First-principles data

compound  space group  theory  calculated band gap [eV]
Ta₃V₈Sn  P3m1  r²SCAN  0.00
KBiCu₂Cl₆  R3̄  HSE06  3.43
RbCeSe₂  P6₃/mmc  HSE06  3.08
pyrochlore Pb₂Gd₂O₇  -  HSE06  2.26